Simulation summary

Q: What does r2SCAN+rVV10 give for cubic Na(110) grown on hexagonal Zr(0001), lattice match 3?
A: The work of separation is 1.22 J/m^2, the shortest interatomic distance across the interface is 3.23 Å and the Φ(Na) − Φ(Zr) is -1.48 eV.

Task: estimate the r2SCAN+rVV10 with HSE06 band edges result for the cubic ZnSe(110)/orthorhombic BaTiO3(010) interface.
Answer: valence band step from BaTiO3 to ZnSe 2.65 eV and conduction band step from BaTiO3 to ZnSe 1.48 eV

Q: What does r2SCAN+rVV10 give for cubic Si(111) grown on rhombohedral MoS2(0001), lattice match 2?
A: The work of separation is 0.381 J/m^2, the shortest interatomic distance across the interface is 2.46 Å and the interface dipole is -0.590 eV.

Q: What does HSE06+SOC give for the GaAs/Ga0.625In0.375As heterojunction, (001) orientation, at the in-plane lattice constant of Ga0.625In0.375As?
A: The conduction band step from GaAs to Ga0.625In0.375As is -0.241 eV, the valence band step from Ga0.625In0.375As to GaAs is 0.103 eV, the calculated energy gap of GaAs is 0.880 eV and the calculated energy gap of Ga0.625In0.375As is 0.743 eV.

Task: estimate the r2SCAN+rVV10 with HSE06 band edges result for F-43m InP(111)A on P-3m1 Ag2BaS2(0001), fit 2.
Answer: valence band step from Ag2BaS2 to InP 0.669 eV and conduction band step from Ag2BaS2 to InP 0.0643 eV

Task: estimate the r2SCAN+rVV10 result for cubic Na2S(111) grown on cubic CdTe(111)B, lattice match 2.
Answer: work of separation 0.685 J/m^2, shortest interatomic distance across the interface 2.64 Å and interface dipole -1.97 eV

Q: What does r2SCAN give for Zr6Cu16Al7 [Fm-3m, cubic]?
A: The calculated electronic band gap is 0.00 eV.

Task: estimate the r2SCAN result for Zr3Fe on amorphous ZrO2 (remark: a learned potential made the glass).
Answer: Φ_m of the separated electrode 3.51 eV and work of adhesion W_ad for rigid separation 3.80 J/m^2